At the PBEsol level, MgCo2P2 (I4/mmm) shows a bulk modulus of 167 GPa.
According to r2SCAN, the platinum nickel oxide PtNi3O6 (R3) (remark: without LO-TO splitting) has a highest zone-center phonon of 631 cm⁻¹.
According to WC, Ag2BGaSe4 (I-4) (remark: doubtful: it includes the strain energy of another functional's geometry) has a formation energy of -0.23 eV per atom.
According to HSE06, Fe2CrCSn (P4/mmm) (+3% uniaxial strain along [001], other dimensions held) has a magnetic moment of 1.96 μB per atom.
According to LDA, the barium arsenide BaAs (P-6m2) (remark: doubtful: the gap is so narrow that the bands may be crossed or inverted) has a calculated smallest direct gap of 0.570 eV.
At the r2SCAN+D3(BJ) level, La4AsPI4 (C2/m) shows a mean distance from the I site to its 3 nearest neighbours of 3.285 Å.
At the r2SCAN level, PbFCl-type LaSeF (P4/nmm) shows a volume of 20.6 Å³ per atom.
At the r2SCAN level, AlAs2B (R3m) (under 15 GPa) shows a change in volume of -11.83 %.
At the BLYP level, the calcium magnesium nitride CaMg2N2 (P-3m1) (uniaxial strain ∥ [0001]: -0.75%) shows a volume of 13.5 Å³ per atom.
According to MS-PBEl, the W-Rh compound W4Rh (I4/m) (keeping the W4Ag lattice) has a density of states within about 0.2 eV of the Fermi level of 1.050 states/eV per atom.
According to SevenNet-l3i5 (machine-learned potential), the Rh-Cu-Al compound Rh2CuAl (P4/mmm) has an elastic constant C44 of 113.4 GPa, a Poisson's ratio (Hill average) of 0.316, a longitudinal speed of sound in a polycrystal of 5.526 km/s, a transverse speed of sound in a polycrystal of 2.865 km/s and an elastic Debye temperature of 402.4 K.
At the MS-PBEl level, TiRhAs (P-62m) shows a density of states within about 0.2 eV of the Fermi level of 0.541 states/eV per atom.
At the r2SCAN+D3(BJ)-ATM level, the Mo-Al-Sn compound Mo10AlSn (C2/m) shows a volume of 15.8 Å³ per atom.
At the HSE06 level, TaTi3CN (Imm2) shows a density of states within about 0.2 eV of the Fermi level of 0.289 states/eV per atom.
At the HSE06 level, K2NiF4-type Ba2O4Sn shows a calculated smallest direct gap of 4.792 eV.
At the PET-OMat-S (machine-learned potential) level, Ir4Cu (I4/m) shows a bulk modulus of 284 GPa.